| formula | space group | case | theory | remark | result | measured |
|---|---|---|---|---|---|---|
| Ga2NAs | P3m1 | +0.5% biaxial strain in the (11-20) plane | r2SCAN | - | strain perpendicular to the (11-20) plane -0.577 % | - |
| monoclinic AuAsTe4 | C2/m | - | PBEsol | - | Debye temperature (elastic) 191.2 K | - |
| monoclinic BaMnSO | P2_1/m | biaxially strained by +2% in the (010) plane | AK13 | - | magnetization M 0.00 μ_B/atom | - |
| monoclinic Al4GeO8 | C2/m | - | SevenNet-l3i5 (machine-learned potential) | - | bulk modulus B 168 GPa | - |
| Y2Pt3Si | R-3m | on the lattice of Y2Rh3Si | PBEsol | - | phonon contribution to the basal-plane electrical resistivity at 300 K 32.95 micro-ohm cm; phonon-limited electrical resistivity ρ_c at 300 K 12.89 micro-ohm cm; electron-phonon coupling strength λ 0.404; electron mean free path λ (300 K) 6.671 nm | - |
| rhombohedral BaSrPBr | R3m | - | vdW-DF2 | doubtful | directionally averaged hole effective mass (harmonic mean) 2.074 m_e | - |
| SiC | Imm2 | at 4 GPa | AK13 | - | theoretical VBM–CBM gap 1.02 eV | SiC (4H, P63mc) at ambient pressure: band gap = 3.26 eV (below 5 K) |
| orthorhombic PdAuIn2 | Immm | - | PET-OMat-S (machine-learned potential) | - | mean atomic volume 19.4 Å^3/atom | - |
| D022 vanadium trialuminide | - | biaxially strained by -0.5% in the (110) plane | LDA | - | mean atomic volume 13.7 Å^3/atom | - |
| tetragonal AgTi4 | I4/mmm | shear strain of +1.5% between the [100] and [001] directions | HSE06 | - | theoretical VBM–CBM gap 0.00 eV | - |
| KGeO3 | P4mm | - | r2SCAN | - | mean atomic volume 14.0 Å^3/atom | - |
| rhombohedral In4AlSb5 | R3m | - | HSE06 | - | theoretical smallest valence-to-conduction band gap at the same k-point 0.612 eV | - |